Task: estimate the LDA result for NbZrW (Imma, no. 74).
Answer: electronic density of states near the Fermi level (within about 0.2 eV) 0.799 states/eV per atom

Task: estimate the HSE12s result for 3R-niobium diselenide (R3m, no. 160) (biaxially strained by +1% in the (0001) plane).
Answer: electronic density of states near the Fermi level (within about 0.2 eV) 0.804 states/eV per atom and mean carrier speed at the Fermi energy 2.653 10⁵ m/s

Q: What does BEEF-vdW give for Ga2AlAsSb2 (P3m1, no. 156) (+2.25% uniaxial deformation along [0001])?
A: The electronic density of states near the Fermi level (within about 0.2 eV) is 0.042 states/eV per atom, the E(ε) − E(0) is 3.947 meV/atom and the axial stress under uniaxial loading (tensile positive) is 2.022 GPa.

Task: estimate the r2SCAN+SOC result for La3GaO (Pm-3m, no. 221).
Answer: electronic density of states near the Fermi level (within about 0.2 eV) 0.599 states/eV per atom

Q: What does GGA-PBEsol give for Ti2TaPb (P4/mmm, no. 123)?
A: The electronic density of states near the Fermi level (within about 0.2 eV) is 0.699 states/eV per atom, the mean carrier speed at the Fermi energy is 3.575 10⁵ m/s, the G_Hill is 62.55 GPa, the VRH-averaged elastic modulus E is 161.8 GPa, the second-order elastic constant C11 is 194.8 GPa and the second-order elastic constant C12 is 120.0 GPa.

Task: estimate the SOGGA result for LaAg3Si2 (Cmmm, no. 65) (in the unit cell of LaAg3Al2).
Answer: electronic density of states near the Fermi level (within about 0.2 eV) 0.366 states/eV per atom

Q: What does HSE06 give for Ti4CN2 (I4/mmm, no. 139)?
A: The electronic density of states near the Fermi level (within about 0.2 eV) is 0.427 states/eV per atom.

Q: What does PBEsol+U give for Sr2Fe3O5 (Cmmm, no. 65) (in the unit cell of Sr2Cu3O5)?
A: The electronic density of states near the Fermi level (within about 0.2 eV) is 0.103 states/eV per atom, the spin polarisation in the vicinity of the Fermi level is 31.57 % and the largest local magnetic moment (spin contribution) is 3.711 μ_B.

Q: What does optPBE-vdW give for CaIrCoSi2 (I-4m2, no. 119)?
A: The electronic density of states near the Fermi level (within about 0.2 eV) is 0.350 states/eV per atom.

Q: What does SCAN give for Sc4AsS4 (I4/m, no. 87)?
A: The electronic density of states near the Fermi level (within about 0.2 eV) is 0.284 states/eV per atom.

Task: estimate the SCAN+rVV10 result for Ti5Al2 (C2/m, no. 12) (under 6 GPa pressure).
Answer: electronic density of states near the Fermi level (within about 0.2 eV) 0.940 states/eV per atom

Q: What does GGA-PBEsol give for Sr2IrPdN2 (Pmmm, no. 47)?
A: The electronic density of states near the Fermi level (within about 0.2 eV) is 0.356 states/eV per atom, the G_Hill is 51.77 GPa, the VRH-averaged elastic modulus E is 134.0 GPa, the intraband plasma frequency ωp (isotropic average) is 4.787 eV, the directionally averaged resistivity–mean free path product is 15.16 10⁻¹⁶ Ω m² and the Poisson's ratio (Voigt–Reuss–Hill average) is 0.294.

Q: What does r²SCAN give for Ti2NbWN2 (P4mm, no. 99)?
A: The electronic density of states near the Fermi level (within about 0.2 eV) is 0.844 states/eV per atom, the intraband plasma frequency ωp (isotropic average) is 4.616 eV, the unscreened plasma energy in the basal plane is 5.497 eV, the unscreened plasma frequency along c is 1.867 eV, the directionally averaged resistivity–mean free path product is 8.948 10⁻¹⁶ Ω m² and the ρ0λ within the basal plane is 6.393 10⁻¹⁶ Ω m².

Q: What does PBEsol+D3(BJ) give for SrLa2Hg3 (P4/mmm, no. 123) (+1.5% shear, axes [100] and [001])?
A: The electronic density of states near the Fermi level (within about 0.2 eV) is 0.965 states/eV per atom, the E(ε) − E(0) is 0.619 meV/atom and the τ_shear is 0.472 GPa.

Q: What does r²SCAN give for WGeSi (Fdd2)?
A: The electronic density of states near the Fermi level (within about 0.2 eV) is 0.371 states/eV per atom, the intraband plasma frequency ωp (isotropic average) is 3.346 eV and the directionally averaged resistivity–mean free path product is 20.34 10⁻¹⁶ Ω m².

Q: What does optB88-vdW give for AuAg2Zn (P4/mmm, no. 123) (in the unit cell of AuCu2Zn)?
A: The electronic density of states near the Fermi level (within about 0.2 eV) is 0.263 states/eV per atom and the mean carrier speed at the Fermi energy is 10.39 10⁵ m/s.

Task: estimate the LDA result for Lu2S (P63mc).
Answer: electronic density of states near the Fermi level (within about 0.2 eV) 0.679 states/eV per atom

Task: estimate the r²SCAN result for titanium trialuminide (Pm-3m, no. 221) (in the unit cell of TiRu3).
Answer: electronic density of states near the Fermi level (within about 0.2 eV) 0.503 states/eV per atom and mean carrier speed at the Fermi energy 5.699 10⁵ m/s

Q: What does HSE06 give for TaNbC2 (P-6m2, no. 187)?
A: The electronic density of states near the Fermi level (within about 0.2 eV) is 0.368 states/eV per atom and the mean carrier speed at the Fermi energy is 7.082 10⁵ m/s.

Q: What does GGA-PBEsol give for CaCuSn (P4/nmm, no. 129)?
A: The electronic density of states near the Fermi level (within about 0.2 eV) is 0.515 states/eV per atom, the intraband plasma frequency ωp (isotropic average) is 4.329 eV, the unscreened plasma energy in the basal plane is 5.042 eV, the unscreened plasma frequency along c is 2.321 eV, the directionally averaged resistivity–mean free path product is 15.81 10⁻¹⁶ Ω m² and the ρ0λ within the basal plane is 11.73 10⁻¹⁶ Ω m².

Task: estimate the MS2 result for alpha-VIr (uniaxially strained by +2.4% along [010], zero transverse strain).
Answer: electronic density of states near the Fermi level (within about 0.2 eV) 0.562 states/eV per atom and mean carrier speed at the Fermi energy 2.890 10⁵ m/s

Q: What does LDA give for AuAgIn2O4 (P-6m2, no. 187) (under 4 GPa pressure)?
A: The electronic density of states near the Fermi level (within about 0.2 eV) is 0.119 states/eV per atom.

Task: estimate the LDA result for RuAuZn2 (Fm-3m, no. 225) (in the unit cell of RuCuZn2).
Answer: electronic density of states near the Fermi level (within about 0.2 eV) 0.314 states/eV per atom and mean carrier speed at the Fermi energy 6.327 10⁵ m/s

Task: estimate the LDA result for CaCo2Si2 (I4/mmm, no. 139).
Answer: electronic density of states near the Fermi level (within about 0.2 eV) 0.417 states/eV per atom

Q: What does optB88-vdW give for SrMgIn2Zn2 (P-3m1, no. 164)?
A: The electronic density of states near the Fermi level (within about 0.2 eV) is 0.415 states/eV per atom.

Q: What does r²SCAN give for AuInTe4 (C2/m, no. 12) (biaxially strained by +1.5% in the (001) plane)?
A: The electronic density of states near the Fermi level (within about 0.2 eV) is 0.293 states/eV per atom, the E(ε) − E(0) is 1.925 meV/atom and the mean in-plane stress (negative in compression) is 0.720 GPa.

Q: What does rev-vdW-DF2 give for BaCuGe3 (I4mm, no. 107) (in the unit cell of BaAuGe3)?
A: The electronic density of states near the Fermi level (within about 0.2 eV) is 0.319 states/eV per atom.

Q: What does LDA give for SnPtS2Te2 (P3m1, no. 156)?
A: The electronic density of states near the Fermi level (within about 0.2 eV) is 0.421 states/eV per atom.

Task: estimate the WC result for RbSrMg4 (F-43m) (remark: doubtful).
Answer: electronic density of states near the Fermi level (within about 0.2 eV) 0.809 states/eV per atom

Task: estimate the LDA result for Ta3Ru (Pm-3n, no. 223).
Answer: electronic density of states near the Fermi level (within about 0.2 eV) 0.632 states/eV per atom

Q: What does HSE06 give for HfCr5Ga2 (P-4m2, no. 115)?
A: The electronic density of states near the Fermi level (within about 0.2 eV) is 0.449 states/eV per atom.

Q: What does r²SCAN give for RuSi2 (I4/mcm, no. 140)?
A: The electronic density of states near the Fermi level (within about 0.2 eV) is 0.401 states/eV per atom.